Calculated properties

bare tetragonal W2N(001), of the β-Mo2N type, surface W atom (bonded to 2 N; 0.4 Å below the surface's top heavy atom; one of 8 alike) by r2SCAN+rVV10 (remark: the surface is metastable, as it has a lower form) => interatomic distance between bonded W and N atoms 2.17 Å